First-principles data

Compound	System	Theory	Remark	Electrostatic potential offset of layer 2 relative to layer 1 (averaged over each layer's atoms, layers labelled from the bottom) [mV]	Electrostatic potential offset of layer 3 relative to layer 2 (averaged over each layer's atoms, layers labelled from the bottom) [mV]	Electrostatic potential offset of layer 4 relative to layer 3 (averaged over each layer's atoms, layers labelled from the bottom) [mV]	Electrostatic potential offset of layer 5 relative to layer 4 (averaged over each layer's atoms, layers labelled from the bottom) [mV]
5-layer stack of WSe2 in AbA CaC AbA CaC AcA stacking	sites lettered from the bottom, anions in capitals	rev-vdW-DF2 with spin-orbit coupling	not checked against measurements	59.6	-49.0	49.4	-8.9
a 5-layer stack of MoS2 in AbA CaC BcB CaC AcA stacking	sites lettered from the bottom, anions in capitals	optB86b-vdW	not checked against measurements	66.7	58.5	-58.5	-9.2